We ran r2SCAN on WCuAl (Imma, No. 74) and found that its ΔHf is -0.12 eV per atom.

We ran rev-vdW-DF2 on Ga2AlN2P (P63mc) and found that its ΔHf is -0.45 eV per atom.

When Ti₂PtAl₃ (Cmmm, No. 65) is calculated with r2SCAN, the ΔHf is -0.73 eV per atom.

We ran mBEEF on Hf₆SnBi₂ (P-62m, No. 189) and found that its ΔHf is -0.21 eV per atom.

We ran rev-vdW-DF2 on GeSe₃ (P2₁/m, No. 11) and found that its ΔHf is -0.08 eV per atom.

When Cu₄In₃Sn₃Sb₂ (R3m, No. 160) is calculated with HSE06, the ΔHf is 0.01 eV per atom.

When Ta₂V₂CrRh (Cm, No. 8) is calculated with r2SCAN, the ΔHf is -0.14 eV per atom.

When Ta₂NbMo₃ (I4/mmm, No. 139) (I4/mmm order with 67% unlike pairs) is calculated with vdW-DF3-opt2 (remark: doubtful: it includes the strain energy of another functional's geometry), the ΔHf is -0.17 eV per atom.

When CdHg2S2Se (Cmc21) is calculated with r2SCAN, the ΔHf is -0.39 eV per atom.

We ran HSE06 on Mg₂Pb₃SSe₄ (R3m, No. 160) and found that its ΔHf is -0.78 eV per atom.

When Au4AgGa (Cmmm) is calculated with r2SCAN, the ΔHf is -0.05 eV per atom.

When Mo3Si5Ge (C2) is calculated with PET-MAD-S 1.6 (machine-learned potential), the ΔHf is -0.36 eV per atom.

When ordered SrCuSi₀.₅Ge₂.₅ (Amm2, No. 38) is calculated with r2SCAN, the ΔHf is -0.34 eV per atom.

We ran BEEF-vdW on BaCd₂Al (Cmcm, No. 63) and found that its ΔHf is -0.22 eV per atom.

When AgAu₂PSe₄ (I-42m, No. 121) is calculated with WC, the ΔHf is 0.05 eV per atom.

When Ga₂ScAlO₆ (C2/m, No. 12) is calculated with SevenNet-0+D3(BJ) (machine-learned potential), the ΔHf is -2.52 eV per atom.